Computed values

Within HSE06, ThZrTiO6 in Cm, No. 8 is found to have a calculated band-gap energy of 5.0 eV.
the Sc2PtPdGa4 (010) surface in Amm2, No. 38 (10.6 Å film) was studied in r2SCAN, where its mean nearest-neighbor separation equals 2.604 Å, its slab thickness between the outermost nuclei equals 8.655 Å and its shortest interatomic distance d_min equals 2.512 Å.
Within LDA, TiTaNi2Si4 in Pmm2 is found to have an average DOS within approximately ±0.4 eV of the Fermi level of 0.603 states/eV per atom.
A sheet of MoSeTe in P63mc (2 layers) was studied in rev-vdW-DF2 (remark: doubtful), where its hole effective mass m_h* harmonically averaged over directions equals 1.784 m_0.
Ag4TaNb3O12 in Im-3m, No. 229 was studied in SevenNet-l3i5 (machine-learned potential), where its K_0 equals 197 GPa.
the θ-Al2Cu (101) surface (9.4 Å film) was studied in PBEsol, where its E_vac − E_F equals 4.6 eV.
Within PET-MAD-S 1.6+D3(BJ) (machine-learned potential), a neutral Ca vacancy (site 3 of 3) in Ca4NBiSe in Cmcm (28-atom cell, from the pure elements) is found to have an E_f of 3.8 eV.
Ag2Au3Sn in C2, No. 5 was studied in PBEsol, where its reflectance at 589 nm equals 73.23 %, its index of refraction at 589 nm equals 1.600 and its extinction coefficient at 193 nm equals 1.652.
Within PBEsol, a neutral Ti-on-Mn antisite in AgMnTiS4 in Imma, No. 74 (28-atom cell) is found to have an average outward displacement of the defect's nearest neighbors of 0.063 Å and a maximum atomic displacement in the host lattice of 0.093 Å.
Cs3VO2S2 in Imm2 was studied in HSE06, where its calculated lowest direct bandgap equals 3.443 eV.
Within vdW-DF2, a neutral Al-on-Ag antisite in Ag3Al4 in R3, No. 146 (28-atom cell) is found to have an average DOS within approximately ±0.4 eV of the Fermi level of 0.335 states/eV per atom.
Within LDA, the neutral O vacancy (site 1 of 3) in BaSrSiO4 in P21/m, No. 11 (28-atom cell, from the pure elements) (remark: doubtful: it includes the strain energy of another functional's geometry) is found to have an E_f of 6.3 eV.
A sheet of MgWO4 in C2/c (1 layer) was studied in rev-vdW-DF2, where its hole effective mass m_h* harmonically averaged over directions equals 1.038 m_0.
A neutral native Sb interstitial in Y6Bi2Sb3Te in C2/m, No. 12 (36-atom cell, from the pure elements) was studied in r2SCAN+D3(BJ)-ATM (remark: doubtful: it includes the strain energy of another functional's geometry), where its E_f equals 3.5 eV.
Within HISS, the ZrCd (100) surface in P4/nmm, No. 129 (9.2 Å film) is found to have a calculated band-gap energy of 0.0 eV.
the Zr3CP (100) surface in Cmcm, No. 63 (5.2 Å film) was studied in vdW-DF3-opt2, where its E_vac − E_F equals 3.7 eV.
Sr3Au2Sn in P4/mmm was studied in PBEsol, where its lowest zone-center optical phonon frequency (negative if imaginary) equals 45.37 cm⁻¹.
A substitutional Sb impurity at the Te site (site 4 of 4) in HfZr3Se4Te4 in Cm, No. 8 (6.25% Sb) was studied in optB88-vdW, where its average DOS within approximately ±0.4 eV of the Fermi level equals 0.263 states/eV per atom.
CrNi2 in I4/mmm, No. 139 was studied in LDA, where its heat of formation equals 0.0 eV atom⁻¹.
Within r2SCAN, the HfNiP (010) surface in Pnma, No. 62 (7.3 Å film) is found to have an E_vac − E_F of 4.2 eV.
In2Ga3Al2P7 in R3m was studied in r2SCAN, where its heat of formation equals -0.5 eV atom⁻¹.
Within r2SCAN+SOC, a neutral Hf vacancy (site 1 of 2) in CaHf4S8 in R-3m (26-atom cell, from the pure elements) (remark: doubtful: it includes the strain energy of another functional's geometry) is found to have an E_f of 4.8 eV.
A substitutional Cd impurity at the Ga site in Ca2InGaN2 in P4mm, No. 99 (1 in 4) was studied in MACE-MPA-0 (machine-learned potential), where its substitutional energy equals 0.9 eV.
Within CAM-B3LYP, a neutral Li-on-Ru antisite in Li2MgRuO4 in P2/m, No. 10 (32-atom cell) is found to have a calculated widest gap in the density of states around E_F of 4.784 eV, a calculated ε(lowest unoccupied) − ε(highest occupied) of 4.784 eV, a M_tot per cell of 9 μ_B and a highest spin moment of any atom of 1.897 μ_B.
Within PBEsol, CaBiSe2Br in C2/m, No. 12 is found to have a m_e* of 0.27 m_0.
Within HISS+SOC, the Ca2LaBiO6 (11-20) surface in R-3, No. 148 (12.0 Å film) is found to have a calculated lowest direct bandgap of 3.984 eV.
Within r2SCAN+SOC, a substitutional W impurity at the vanadium site in Ti2V2GeSi in P4mm, No. 99 (1 in 8) is found to have an average DOS within approximately ±0.4 eV of the Fermi level of 0.534 states/eV per atom.
CoPt3 in P4/mmm, No. 123 was studied in MEAM (force field), where its lowest zone-center optical phonon frequency (negative if imaginary) equals 87.85 cm⁻¹.
the NiAs-type AlP (10-10) surface in P63/mmc, No. 194 (15.5 Å film) was studied in LDA, where its average DOS within approximately ±0.2 eV of the Fermi level equals 0.240 states/eV per atom.
LaIrAl in Pnma was studied in rMS-RPBEl, where its average DOS within approximately ±0.4 eV of the Fermi level equals 0.595 states/eV per atom.
Within TPSS, CoNiAl6 in P-6m2 is found to have an average DOS within approximately ±0.4 eV of the Fermi level of 0.328 states/eV per atom.
Ir2Ni in Pnma was studied in PBEsol, where its average DOS within approximately ±0.4 eV of the Fermi level equals 1.346 states/eV per atom.